Q: What does r2SCAN meta-GGA give for LaSF (space group P4/nmm, #129)?
A: The percentage change in lattice constant a for a volume change of 1% is 0.31 and the axial strain εc (%) at a volume strain of 1% is 0.38.

Q: What does r2SCAN+U give for BaV3O8 (space group P2_1/m, #11)?
A: The percentage change in lattice constant a for a volume change of 1% is 0.32, the percent change in lattice parameter b per 1% change in volume is 0.12 and the axial strain εc (%) at a volume strain of 1% is 0.58.

Task: estimate the r2SCAN meta-GGA result for MgZn2-type ErTc2 (remark: In frozen waves, with the same functional and other k-points, the mode nearest to the one at 44 cm⁻¹ lies at 57, so that frequency is doubtful).
Answer: percentage change in lattice constant a for a volume change of 1% 0.33 and axial strain εc (%) at a volume strain of 1% 0.35

Task: estimate the r2SCAN+rVV10 result for Ge5Te6 (space group R-3m, #166).
Answer: percentage change in lattice constant a for a volume change of 1% 0.21 and axial strain εc (%) at a volume strain of 1% 0.58